At the DFT-LDA level, Sc₂In₂P₃F₃ in C2 (remark: doubtful: it includes the strain energy of another functional's geometry) shows an E_form of -1.76 eV per atom.
At the HSE level, wolframite-type ScTaO₄ in P2/c (uniaxially strained by +2.4% along [010], zero transverse strain) shows a theoretical minimum direct band gap of 5.728 eV.
At the SevenNet-l3i5+D3(BJ) (machine-learned potential) level, Sr₂AlNbO₆ in P4/mmm (-1% uniaxial deformation along [001]) shows a V/N of 12.2 Å³/atom.
At the GGA-PBEsol level, AgSn in P6/mmm shows a V/N of 23.1 Å³/atom.
At the r²SCAN level, Cu₂CdHfSe₄ in Ama2 shows a ρ_calc of 6.176 g/cm³, an average nearest-neighbor distance ⟨d_NN⟩ of 2.432 Å, a unit-cell parameter a of 8.236 Å, a length of lattice vector b of 8.186 Å and a unit cell dimension c of 11.71 Å.
According to r²SCAN, Sn₄Si₇C in Pm (-1% isotropic strain within the (010) plane) has a V/N of 22.1 Å³/atom.
At the r²SCAN level, Pt₅Zn₃ in Cmmm shows a longest Pt bond length in the first coordination shell of 2.829 Å.
According to MACE-MPA-0 (machine-learned potential), CaAg₂GeSSe₃ in P1 has a V/N of 24.8 Å³/atom.